Computed values

crystal, case, theory, remark, result
"InGaZnO4 (amorphous, low density, 5.24 g/cm³)", "Zn atom (bonded to 4 O; 3.79 Å from the defect) at an O vacancy holding one H (charge +1; as H on metal; the missing O was bonded to 1 In, 2 Ga and 1 Zn; nearest metals Ga at 2.0 Å, Ga at 2.0 Å, Zn at 2.1 Å, In at 2.4 Å and Zn at 3.7 Å)", HSE06 on r²SCAN geometries, such values missed their lab check; a learned potential made the glass; the structure isn't a minimum in HSE06, quadrupole coupling C_Q of ⁶⁷Zn 27.6 MHz
In-Zn-O in the amorphous phase (In:Zn at. ratio 1:3), "Zn atom (bonded to 3 O; to 4 O without the defect; 1.50 Å from the defect) at an O vacancy (charge 0; the missing O was bonded to 2 In and 2 Zn; nearest metals Zn at 1.5 Å, In at 1.9 Å, In at 2.4 Å, Zn at 2.6 Å and Zn at 3.0 Å)", r²SCAN, such values missed their lab check; a learned potential made the glass; it may ionize in a larger cell; includes a lasting rearrangement of the glass, quadrupole coupling C_Q of ⁶⁷Zn -11.2 MHz; field-gradient asymmetry η 0.45